Simulation summary

Q: What does ωB97M-V//ωB97X-D3(BJ) give for gaseous Ir(CO)(CNMe) (name: carbonyl(methyl isocyanide)iridium)?
A: The Ir 5d character of the excess-electron orbital in the relaxed anion is 73 %, the Ir 6s character of the excess-electron orbital in the relaxed anion is 24 % and the r.m.s. radius of the attached electron's orbital in the geometry-optimised anion is 1.4 Å.

Task: estimate the ωB97M-V//ωB97X-D3(BJ) result for gaseous Ir(OMe)3 (name: trimethoxoiridium).
Answer: Ir 5d character of the excess-electron orbital in the relaxed anion 75 %, O 2p character of the excess-electron orbital in the relaxed anion 18 % and r.m.s. radius of the attached electron's orbital in the geometry-optimised anion 1.4 Å

Q: What does ωB97M-V//ωB97X-D3(BJ) give for gaseous IrMe(CO)2 (name: dicarbonyl(methyl)iridium)?
A: The Ir 5d character of the excess-electron orbital in the relaxed anion is 30 %, the C 2p character of the excess-electron orbital in the relaxed anion is 24 %, the C 2s character of the excess-electron orbital in the relaxed anion is 14 %, the Ir 6s character of the excess-electron orbital in the relaxed anion is 9 %, the O 2p character of the excess-electron orbital in the relaxed anion is 8 % and the portion of the geometry-optimised anion's extra-electron orbital falling outside the shells occupied in the free atoms is 13 %.

Q: What does ωB97M-V//ωB97X-D3(BJ) give for gaseous Ir(CO)(PMe3) (name: carbonyl(trimethylphosphine)iridium)?
A: The Ir 5d character of the excess-electron orbital in the relaxed anion is 78 %, the Ir 6s character of the excess-electron orbital in the relaxed anion is 12 %, the P 3p character of the excess-electron orbital in the relaxed anion is 4 % and the r.m.s. radius of the attached electron's orbital in the geometry-optimised anion is 1.5 Å.

Q: What does ωB97M-V//ωB97X-D3(BJ) give for gaseous IrI(CO)2 (name: dicarbonyliodoiridium)?
A: The Ir 5d character of the excess-electron orbital in the relaxed anion is 38 %, the C 2p character of the excess-electron orbital in the relaxed anion is 18 %, the C 2s character of the excess-electron orbital in the relaxed anion is 15 %, the I 5p character of the excess-electron orbital in the relaxed anion is 11 %, the O 2p character of the excess-electron orbital in the relaxed anion is 8 % and the portion of the geometry-optimised anion's extra-electron orbital falling outside the shells occupied in the free atoms is 10 %.